DFT results

## non-crystalline Al2O3 with 7.2 surface OH groups per square nanometer, MoOCl4 adsorbed on a full inhibitor layer of butylphosphonic acid (bound by BuPO3H2 + OH* → PC4H10O3* + H2O; 5.4 per nm²), less one molecule per cell,, 1.11 nm² of surface per supercell
r2SCAN+rVV10 results
remark: one patch of a glass that a learned potential made; the reference layer relaxed to a lower form; the slab has a lower form
shortest distance from the molecule's Cl to an inhibitor's H: 2.42 Å
precursor Mo height relative to the top of the undisturbed layer (highest heavy atom): -1.1 Å
Bader charge of the adsorbate: -0.03 e

## dried a-SiO2 substrate with strained Si exposed at the surface and free OH at 1.4 groups/nm², MoCl5 adsorbed on a full inhibitor layer of aniline (bound by aniline → C6H6N* + H*; 1.4 per nm²), 1.45 nm² of surface per supercell
r2SCAN+rVV10 results
remark: one patch of a glass that a learned potential made; the slab has a lower form
shortest distance from the molecule's Cl to an inhibitor's H: 2.34 Å
shortest distance from the molecule's Mo to the surface's O: 2.29 Å
precursor Mo height relative to the top of the undisturbed layer (highest heavy atom): 0.5 Å
Bader charge of the adsorbate: -0.32 e

## clean W(110), HfCl4 adsorbed on a full inhibitor layer of benzotriazole (bound by benzotriazole → C6H5N3*; 2.0 per nm²), 1.48 nm² of surface per supercell
r2SCAN+rVV10 results
shortest distance from the molecule's Cl to an inhibitor's H: 2.30 Å
shortest distance from the molecule's Hf to an inhibitor's N: 2.18 Å
precursor Hf height relative to the top of the undisturbed layer (highest heavy atom): -0.1 Å
Bader charge of the adsorbate: -0.23 e

## clean Ru(0001), HfCl4 adsorbed on a full inhibitor layer of 2,2,6,6-tetramethyl-3,5-heptanedione (enol) (bound by Hthd → C11H19O2* + ½ H2; 1.9 per nm²), 1.57 nm² of surface per supercell
r2SCAN+rVV10 results
shortest distance from the molecule's Cl to an inhibitor's H: 2.62 Å
precursor Hf height relative to the top of the undisturbed layer (highest heavy atom): 1.9 Å
Bader charge of the adsorbate: 0.01 e